Computed values

formula, symmetry, case, theory, result
C3GeSi3Sn, R3m, -, LDA, density of states within about 0.2 eV of the Fermi energy 0.130 states/eV per atom
Fe2Ni3, -, "(001)-oriented slab, ≈13-Å-thick layer, film plane {110} in the underlying cubic frame", AM05, density of states within about 0.2 eV of the Fermi energy 0.999 states/eV per atom; spin polarization near EF -67.26 %; largest atomic spin magnetic moment 2.741 Bohr magnetons